Relaxed structures from a DFT study of C on Sb's site at the Al core of the 30° Shockley partial in AlSb (F-43m)

They can include metastable forms and reference structures, such as a clean host or a free molecule. Learned potentials proposed many of the starting structures, and made any amorphous part.

The defect in the dipole's cell (Al288CSb287, net moment 1 μB), relaxed in r2SCAN:
576
Lattice="23.3494 -21.4254 1.0394 22.1577 21.4254 -0.9375 0 0 17.4789" pbc="T T T"
Sb 13.612 10.253 -0.399
Al 31.344 11.04 -0.271
Al 16.156 11.136 -0.264
Sb 18.742 6.687 -0.21
Sb 33.837 6.755 -0.215
Al 28.934 7.547 -0.175
Al 21.276 7.563 -0.174
Sb 21.239 10.238 -0.191
Sb 28.813 10.212 -0.229
Al 23.768 11.118 -0.184
Sb 16.182 13.822 -0.238
Sb 23.762 13.794 -0.15
Al 18.725 14.701 -0.162
Al 26.284 14.677 -0.181
Sb 23.887 3.112 -0.083
Al 18.806 4.014 -0.135
Al 26.405 4.003 -0.105
Sb 26.39 6.674 -0.147
Sb 18.789 17.379 -0.073
Sb 26.303 17.354 -0.101
Al 21.331 18.282 -0.044
Sb 14.12 -0.495 0.138
Al 24.015 0.44 0.053
Al 16.575 0.455 0.051
Al 14.142 -3.18 0.303
Al 29.276 -3.111 0.261
Sb 31.908 -7.555 0.426
Sb 34.452 -3.895 0.423
Al 11.688 -6.886 0.505
Al 34.439 -6.607 0.529
Sb 11.713 -4.252 0.51
Sb 9.16 -7.708 0.666
Al 6.651 -3.168 0.767
Al 37.006 -3.045 0.899
Sb 6.697 -0.471 0.929
Al 4.249 0.478 1.04
Sb 44.893 -0.462 1.159
Al 42.397 0.458 1.22
Sb 37.197 -0.36 1.327
Sb 4.606 3.137 1.315
Al 7.175 4.007 1.392
Sb 7.232 6.689 1.495
Al 37.574 4.15 1.6
Al 9.786 7.547 1.702
Sb 12.441 3.072 1.826
Sb 37.469 6.79 1.777
Al 12.343 11.174 1.762
Sb 35.038 3.454 1.934
Sb 14.915 6.684 1.869
Sb 32.612 10.129 1.898
Sb 17.433 10.251 1.934
Sb 10.438 -0.677 1.995
Al 14.97 4.005 1.955
Al 30.166 4.039 2.031
Sb 22.545 6.673 2.019
Sb 30.252 6.702 2.012
Al 17.455 7.572 1.961
Al 25.074 7.553 2.012
Sb 25.026 10.226 1.997
Al 19.97 11.13 1.991
Al 27.55 11.101 1.962
Sb 19.981 13.808 2.026
Sb 27.53 13.775 1.985
Al 22.513 14.695 2.045
Sb 20.082 3.116 2.073
Sb 27.669 3.118 2.083
Al 22.605 4.001 2.087
Sb 22.561 17.372 2.135
Al 25.088 18.276 2.112
Sb 25.321 -0.453 2.233
Sb 32.784 -0.412 2.218
Al 20.242 0.446 2.25
Al 27.832 0.453 2.201
Sb 17.734 -0.453 2.296
Al 12.822 0.444 2.254
Al 32.873 7.438 2.324
Sb 20.395 -18.289 2.385
Al 22.916 -17.387 2.351
Sb 22.972 -14.711 2.44
Sb 22.932 -4.014 2.381
Al 17.876 -3.128 2.408
Al 25.454 -3.123 2.389
Al 17.858 -13.805 2.548
Al 25.505 -13.823 2.451
Sb 17.951 -11.14 2.538
Sb 25.541 -11.143 2.484
Al 20.471 -10.254 2.488
Al 28.074 -10.255 2.533
Sb 20.462 -7.58 2.47
Sb 28.074 -7.573 2.505
Al 22.983 -6.689 2.454
Sb 15.377 -4.042 2.503
Sb 30.575 -3.989 2.49
Al 35.083 0.859 2.472
Al 15.415 -6.72 2.555
Al 30.608 -6.675 2.587
Al 10.402 -3.292 2.619
Al 33.107 -3.068 2.558
Sb 33.163 -11.178 2.692
Al 12.919 -10.304 2.701
Sb 12.92 -7.64 2.715
Sb 35.713 -7.55 2.743
Al 7.888 -6.78 2.839
Sb 7.891 -4.111 2.901
Al 38.26 -6.686 2.973
Al 8.162 0.448 3
Sb 38.313 -3.997 3.057
Al 40.883 -3.137 3.159
Sb 3.076 -0.465 3.233
Al 0.584 0.458 3.294
Sb 41.135 -0.465 3.383
Al 38.66 0.468 3.455
Sb 8.5 3.077 3.561
Sb 38.795 3.148 3.732
Al 11.078 3.909 3.944
Sb 11.074 6.615 3.918
Al 35.761 7.436 3.907
Al 33.84 4.795 4.007
C 33.832 6.806 3.987
Al 13.611 7.554 4.031
Sb 13.612 10.251 3.973
Al 31.346 11.119 4.032
Al 28.866 7.542 4.136
Sb 28.822 10.223 4.125
Al 16.152 11.144 4.107
Sb 16.17 13.833 4.132
Sb 16.259 3.114 4.181
Sb 31.53 3.273 4.184
Al 18.796 4.004 4.239
Sb 18.734 6.68 4.162
Sb 26.339 6.672 4.195
Al 21.27 7.561 4.197
Sb 21.238 10.237 4.178
Al 23.767 11.121 4.184
Sb 23.772 13.8 4.218
Al 18.716 14.702 4.213
Al 26.297 14.688 4.186
Sb 23.878 3.106 4.281
Al 26.388 4.001 4.255
Sb 18.769 17.381 4.308
Sb 26.345 17.369 4.266
Al 21.309 18.281 4.332
Sb 21.537 -0.463 4.422
Sb 29.072 -0.401 4.431
Al 16.411 0.449 4.448
Al 24.041 0.436 4.404
Al 31.554 0.566 4.378
Sb 24.159 -18.29 4.531
Al 26.697 -17.389 4.548
Al 19.145 -17.383 4.586
Sb 26.768 -14.711 4.639
Al 21.705 -13.816 4.631
Sb 24.263 -7.57 4.645
Sb 19.138 -4.045 4.588
Sb 26.752 -3.997 4.595
Al 21.649 -3.138 4.555
Al 29.28 -3.078 4.64
Sb 13.881 -0.472 4.564
Sb 19.182 -14.708 4.669
Al 29.311 -13.827 4.71
Sb 21.742 -11.14 4.665
Sb 29.353 -11.142 4.73
Al 16.634 -10.342 4.729
Al 24.268 -10.249 4.664
Sb 16.661 -7.65 4.719
Al 19.174 -6.726 4.654
Al 26.793 -6.678 4.675
Al 14.1 -3.144 4.675
Sb 14.126 -11.306 4.829
Sb 31.91 -7.556 4.795
Sb 34.472 -3.916 4.797
Al 31.894 -10.254 4.852
Al 11.628 -6.701 4.877
Al 34.446 -6.624 4.898
Sb 11.593 -4.002 4.892
Sb 9.139 -7.636 5.01
Al 6.716 -3.173 5.135
Al 37.036 -3.08 5.238
Sb 6.975 -0.485 5.242
Al 4.445 0.447 5.372
Al 35.019 0.855 5.372
Sb 44.807 -0.461 5.552
Sb 37.341 -0.411 5.618
Al 42.31 0.46 5.623
Sb 4.636 3.122 5.675
Al 7.193 3.998 5.743
Al 32.887 7.437 5.679
Al 37.587 4.118 5.945
Sb 7.243 6.683 5.853
Sb 37.472 6.769 5.926
Sb 35.034 3.429 6.019
Al 9.792 7.547 6.066
Sb 32.614 10.124 6.132
Al 12.343 11.173 6.134
Sb 12.401 3.046 6.221
Sb 14.903 6.666 6.245
Sb 30.265 6.714 6.237
Al 14.949 3.981 6.335
Al 30.149 4.055 6.325
Al 17.446 7.562 6.331
Sb 17.429 10.244 6.3
Al 27.549 11.097 6.31
Sb 20.088 3.116 6.44
Sb 27.656 3.122 6.443
Sb 22.545 6.673 6.389
Al 25.072 7.551 6.377
Sb 25.025 10.224 6.363
Al 19.968 11.124 6.36
Sb 19.983 13.803 6.391
Sb 27.524 13.769 6.359
Al 22.515 14.694 6.41
Sb 32.93 -0.367 6.521
Al 22.61 4.001 6.456
Sb 22.568 17.372 6.493
Al 25.095 18.28 6.467
Sb 17.764 -0.459 6.596
Sb 25.281 -0.457 6.617
Al 20.264 0.446 6.581
Al 27.778 0.456 6.595
Al 22.899 -17.387 6.725
Sb 20.373 -18.289 6.76
Sb 22.963 -14.71 6.808
Al 17.859 -13.805 6.824
Al 25.496 -13.816 6.822
Sb 20.457 -7.582 6.841
Al 22.978 -6.692 6.823
Sb 15.381 -4.049 6.838
Sb 22.925 -4.018 6.754
Al 17.878 -3.133 6.759
Al 25.446 -3.126 6.759
Al 12.668 0.425 6.808
Sb 17.949 -11.14 6.901
Sb 25.539 -11.137 6.852
Al 20.469 -10.256 6.851
Al 28.075 -10.25 6.904
Sb 28.08 -7.566 6.873
Al 15.42 -6.725 6.9
Sb 30.592 -3.974 6.854
Al 33.125 -3.036 6.906
Al 12.92 -10.306 6.982
Sb 12.924 -7.643 7
Al 30.616 -6.664 6.954
Sb 33.165 -11.18 7.06
Sb 35.71 -7.553 7.12
Al 7.881 -6.789 7.218
Al 10.377 -3.287 7.194
Al 38.253 -6.677 7.349
Sb 7.87 -4.125 7.313
Sb 38.293 -3.986 7.448
Al 40.859 -3.124 7.538
Sb 3.118 -0.458 7.525
Al 0.618 0.459 7.607
Al 8.003 0.476 7.558
Sb 10.372 -0.669 7.812
Sb 41 -0.442 7.784
Al 38.488 0.508 7.923
Sb 8.46 3.108 7.954
Sb 38.753 3.167 8.121
Sb 33.826 6.753 8.183
Al 36.344 7.595 8.212
Al 11.055 3.924 8.327
Al 33.863 4.097 8.341
Sb 11.064 6.625 8.292
Sb 13.612 10.252 8.343
Al 31.347 11.035 8.338
Al 28.931 7.545 8.436
Al 13.607 7.555 8.403
Sb 16.281 3.113 8.548
Sb 31.388 3.16 8.525
Sb 18.741 6.688 8.531
Sb 26.385 6.675 8.539
Sb 21.238 10.238 8.549
Sb 28.816 10.21 8.481
Al 16.155 11.14 8.474
Sb 16.178 13.827 8.495
Al 18.807 4.014 8.605
Al 26.4 4.006 8.625
Al 21.275 7.563 8.568
Al 23.768 11.118 8.552
Sb 23.761 13.795 8.59
Al 18.723 14.703 8.577
Al 26.283 14.677 8.555
Sb 26.302 17.354 8.639
Al 31.581 0.509 8.669
Sb 23.884 3.112 8.653
Sb 18.784 17.382 8.663
Al 21.326 18.284 8.694
Sb 21.497 -0.449 8.803
Sb 29.09 -0.446 8.763
Al 24.01 0.441 8.786
Al 16.576 0.454 8.79
Sb 24.166 -18.29 8.89
Al 26.705 -17.392 8.903
Al 21.647 -3.122 8.926
Sb 14.121 -0.495 8.877
Al 19.119 -17.384 8.958
Sb 19.133 -14.707 9.004
Sb 26.771 -14.714 8.998
Al 21.671 -13.825 8.986
Sb 21.733 -11.148 9.03
Al 24.26 -10.259 9.033
Sb 24.256 -7.581 9.012
Al 19.189 -6.691 9.025
Al 26.785 -6.692 9.042
Sb 19.134 -4.015 8.958
Sb 26.738 -4.015 8.961
Al 14.143 -3.18 9.038
Al 29.265 -3.112 9.004
Al 29.316 -13.838 9.072
Sb 29.353 -11.151 9.097
Al 16.687 -10.26 9.098
Sb 16.677 -7.586 9.091
Sb 14.179 -11.151 9.179
Al 31.893 -10.257 9.219
Sb 31.906 -7.559 9.165
Al 11.689 -6.886 9.232
Sb 11.714 -4.252 9.245
Sb 34.462 -3.906 9.167
Sb 9.16 -7.712 9.348
Al 34.438 -6.614 9.268
Al 6.65 -3.167 9.511
Al 37.021 -3.055 9.644
Sb 6.697 -0.471 9.673
Al 4.247 0.478 9.78
Sb 44.869 -0.456 9.887
Al 42.364 0.458 9.944
Sb 37.174 -0.395 10.084
Sb 4.603 3.137 10.055
Al 7.173 4.006 10.133
Sb 7.228 6.688 10.236
Al 37.563 4.095 10.353
Sb 37.598 6.75 10.393
Al 9.783 7.546 10.443
Sb 35.06 3.268 10.539
Al 32.612 7.599 10.469
Al 12.34 11.173 10.503
Sb 12.442 3.071 10.567
Sb 14.918 6.685 10.612
Sb 32.583 10.257 10.554
Sb 10.438 -0.68 10.738
Al 14.972 4.005 10.696
Al 30.167 4.008 10.746
Sb 30.118 6.679 10.666
Al 17.459 7.574 10.703
Al 25.101 7.55 10.731
Sb 25.034 10.223 10.73
Sb 17.433 10.254 10.674
Al 19.972 11.131 10.731
Al 27.558 11.096 10.68
Sb 27.537 13.768 10.718
Sb 20.088 3.119 10.813
Sb 27.662 3.11 10.816
Al 22.613 4.002 10.827
Sb 22.565 6.675 10.753
Sb 19.98 13.81 10.766
Al 22.513 14.695 10.786
Sb 32.735 -0.45 10.886
Al 27.811 0.441 10.94
Sb 22.558 17.374 10.874
Al 25.086 18.274 10.851
Sb 25.304 -0.458 10.97
Sb 17.74 -0.448 11.036
Al 12.822 0.442 10.994
Al 20.249 0.45 10.99
Sb 20.378 -18.289 11.116
Al 22.903 -17.389 11.085
Sb 22.928 -4.015 11.119
Al 17.88 -3.122 11.145
Al 25.449 -3.128 11.126
Sb 22.952 -14.713 11.163
Al 17.948 -13.804 11.238
Al 25.489 -13.829 11.183
Sb 25.532 -11.15 11.22
Al 20.481 -10.25 11.222
Sb 20.466 -7.576 11.206
Sb 28.064 -7.586 11.242
Al 22.985 -6.689 11.19
Sb 15.38 -4.034 11.239
Sb 30.559 -4.013 11.227
Sb 17.966 -11.134 11.269
Al 28.066 -10.265 11.27
Al 15.421 -6.71 11.288
Al 30.597 -6.69 11.325
Al 33.083 -3.075 11.281
Sb 33.161 -11.18 11.431
Al 12.945 -10.299 11.402
Sb 12.925 -7.635 11.446
Al 10.405 -3.298 11.357
Al 35.047 0.734 11.356
Sb 35.712 -7.553 11.484
Al 7.902 -6.81 11.556
Sb 7.898 -4.134 11.633
Al 38.262 -6.695 11.715
Al 8.161 0.445 11.743
Sb 38.321 -4.015 11.801
Al 40.884 -3.138 11.9
Sb 3.067 -0.466 11.969
Al 0.571 0.459 12.025
Sb 41.141 -0.467 12.122
Al 38.648 0.415 12.216
Sb 8.498 3.075 12.302
Sb 38.793 3.11 12.48
Al 36.353 7.611 12.605
Al 11.077 3.907 12.684
Al 33.871 4.187 12.749
Sb 11.073 6.614 12.657
Sb 33.817 6.822 12.733
Sb 13.611 10.252 12.714
Al 13.61 7.554 12.771
Al 16.152 11.142 12.849
Al 31.331 11.107 12.774
Sb 16.264 3.116 12.921
Sb 31.431 3.11 12.923
Sb 18.75 6.683 12.901
Sb 26.35 6.67 12.934
Al 21.293 7.56 12.938
Al 28.868 7.56 12.871
Sb 21.246 10.237 12.917
Sb 28.813 10.229 12.865
Al 23.778 11.116 12.923
Sb 16.171 13.829 12.877
Al 26.306 14.68 12.924
Sb 23.889 3.111 13.023
Al 18.801 4.006 12.979
Al 26.404 3.997 12.999
Sb 23.779 13.796 12.956
Al 18.715 14.702 12.954
Sb 26.348 17.363 13.003
Al 31.519 0.421 13.097
Sb 18.768 17.38 13.05
Al 21.307 18.281 13.072
Sb 21.548 -0.45 13.166
Sb 29.024 -0.461 13.168
Al 24.054 0.442 13.152
Al 16.415 0.45 13.188
Sb 24.149 -18.288 13.267
Al 19.135 -17.39 13.327
Al 26.69 -17.39 13.286
Sb 19.153 -4.017 13.327
Sb 26.727 -4.024 13.334
Al 21.663 -3.123 13.296
Sb 13.884 -0.472 13.304
Sb 19.193 -14.713 13.409
Sb 26.754 -14.712 13.378
Al 21.712 -13.823 13.371
Al 29.3 -13.829 13.448
Sb 21.739 -11.145 13.405
Al 24.263 -10.258 13.404
Sb 24.253 -7.582 13.385
Al 19.207 -6.691 13.394
Al 26.781 -6.699 13.414
Al 14.101 -3.143 13.414
Al 29.251 -3.123 13.377
Sb 29.348 -11.145 13.469
Al 16.715 -10.257 13.469
Sb 16.697 -7.586 13.459
Sb 31.91 -7.559 13.533
Sb 34.478 -3.904 13.526
Sb 14.211 -11.16 13.566
Al 31.891 -10.255 13.59
Al 11.634 -6.709 13.616
Al 34.444 -6.611 13.633
Sb 11.595 -4.009 13.631
Sb 9.144 -7.647 13.748
Al 6.725 -3.195 13.872
Al 37.061 -3.091 13.989
Sb 6.973 -0.5 13.98
Al 35.109 0.736 13.979
Al 4.444 0.442 14.108
Sb 44.813 -0.46 14.292
Sb 37.426 -0.462 14.428
Al 42.318 0.46 14.363
Sb 4.634 3.119 14.411
Al 7.191 3.998 14.481
Sb 7.238 6.683 14.59
Al 37.6 4.099 14.683
Sb 37.609 6.754 14.775
Al 9.789 7.547 14.804
Sb 35.115 3.247 14.888
Al 12.34 11.178 14.872
Sb 12.402 3.045 14.96
Sb 14.906 6.666 14.983
Al 32.614 7.606 15.025
Sb 17.432 10.243 15.04
Sb 32.581 10.263 14.964
Al 14.949 3.981 15.073
Al 30.168 4.007 15.098
Sb 22.569 6.676 15.136
Sb 30.117 6.68 15.063
Al 25.105 7.549 15.138
Al 17.45 7.561 15.068
Sb 25.033 10.221 15.109
Al 19.971 11.123 15.098
Al 27.556 11.093 15.069
Sb 19.986 13.802 15.13
Sb 27.53 13.764 15.103
Al 22.518 14.692 15.147
Sb 32.97 -0.383 15.239
Sb 20.094 3.12 15.18
Sb 27.662 3.109 15.194
Al 22.618 4.003 15.198
Sb 22.57 17.371 15.231
Al 25.097 18.277 15.204
Sb 17.768 -0.454 15.338
Al 27.797 0.44 15.348
Al 20.269 0.45 15.324
Sb 25.293 -0.458 15.369
Sb 20.372 -18.287 15.502
Al 22.897 -17.386 15.466
Sb 22.928 -4.015 15.497
Al 17.882 -3.127 15.501
Al 25.448 -3.129 15.502
Al 12.667 0.423 15.546
Sb 22.953 -14.71 15.561
Al 17.958 -13.8 15.615
Al 25.488 -13.818 15.567
Sb 17.969 -11.13 15.65
Sb 25.535 -11.141 15.594
Al 28.071 -10.255 15.644
Al 20.484 -10.247 15.597
Sb 20.466 -7.574 15.584
Sb 28.076 -7.573 15.613
Al 15.427 -6.714 15.646
Al 22.985 -6.689 15.566
Sb 15.383 -4.04 15.581
Sb 30.586 -3.989 15.589
Al 33.113 -3.035 15.631
Sb 12.928 -7.639 15.747
Al 30.611 -6.673 15.691
Sb 33.163 -11.179 15.799
Al 12.944 -10.302 15.76
Sb 35.707 -7.546 15.857
Al 10.378 -3.293 15.934
Al 7.896 -6.818 15.977
Al 38.255 -6.686 16.099
Sb 7.876 -4.146 16.056
Sb 38.298 -3.999 16.203
Al 40.863 -3.126 16.284
Sb 3.121 -0.46 16.264
Al 0.623 0.459 16.347
Al 8.002 0.473 16.293
Sb 10.371 -0.673 16.547
Sb 41.055 -0.448 16.547
Al 38.563 0.511 16.656
Sb 8.46 3.106 16.69
Sb 38.774 3.176 16.869
Sb 11.064 6.626 17.029
Al 36.345 7.597 16.998
Al 11.054 3.924 17.065
Al 33.887 4.096 17.109
Al 13.607 7.556 17.139
Sb 16.281 3.113 17.287
Sb 31.412 3.157 17.303
Al 31.65 0.507 17.395
Sb 21.501 -0.448 17.546
Sb 29.14 -0.442 17.519
Sb 24.169 -18.289 17.629
Al 26.708 -17.393 17.642
Al 19.134 -17.376 17.71
Sb 26.773 -14.714 17.739
Sb 19.136 -4.014 17.701
Sb 26.746 -4.011 17.703
Al 21.649 -3.121 17.668
Sb 19.147 -14.701 17.819
Al 21.682 -13.821 17.76
Al 29.317 -13.836 17.812
Sb 21.738 -11.144 17.78
Sb 29.354 -11.149 17.838
Al 16.689 -10.26 17.842
Al 24.265 -10.255 17.777
Sb 16.678 -7.585 17.834
Sb 24.261 -7.577 17.756
Al 19.19 -6.69 17.767
Al 26.79 -6.688 17.783
Sb 14.18 -11.149 17.951
Al 31.894 -10.254 17.96
